Ge, B(Ge)-Bi(Ge) pair, at the measured lattice, charge 0, atom: Ge with 3 Ge at 2.44 to 2.45 Å and 1 Bi at 2.70 Å, 2.7 Å from the defect
functional: r2SCAN ΔSCF
remark: such values missed their lab check; one k-point can split like atoms by about 0.3 eV
core-level Ge 2p binding-energy shift (relative to the perfect crystal): 0.11 eV
initial-state part of the Ge 2p shift (relative to the perfect crystal): 0.16 eV
final-state (screening) part of the Ge 2p shift (relative to the perfect crystal): -0.05 eV

commensurately grown Si0.5Ge0.5 on the (001) surface of silicon, Ge atom (bonded to 2 Si at 2.40 Å and 1 Ge at 2.58 Å; 2.1 Å from the defect's centre; 2.1 Å into the Si0.5Ge0.5 from the interface) at a Ge vacancy (charge 0; 0.7 Å into the Si0.5Ge0.5 from the interface) in a stack
functional: r2SCAN ΔSCF on HSE06 geometries
remark: atoms' shifts narrowly missed their lab check; one small model of the interface; includes a wider rearrangement of the stack; atoms move off their sites
core-level Ge 2p binding-energy shift (relative to the mean line inside the Si0.5Ge0.5 without the defect): -0.17 eV

GeO2-on-germanium system with (001) substrate orientation, Ge atom (bonded to 1 O at 1.76 Å and 3 Ge at 2.52 to 2.67 Å; 1.4 Å from the defect's centre; 1.4 Å into the Ge from the interface) at an O vacancy (charge 0; 0.9 Å into the Ge from the interface) in a stack
functional: HSE06 ΔSCF
remark: atoms' shifts narrowly missed their lab check; one small model of the interface
core-level Ge 2p binding-energy shift (relative to the same atom without the defect): -0.31 eV

quartz-type GeO2, Vac(O)-Vac(O) pair, charge +2, atom: Ge with 2 O at 1.80 to 1.83 Å, 1.3 Å from the defect
functional: r2SCAN ΔSCF
remark: such values missed their lab check; an unsure alignment
core-level Ge 2p binding-energy shift (relative to the perfect crystal): 0.06 eV
initial-state part of the Ge 2p shift (relative to the perfect crystal): -0.06 eV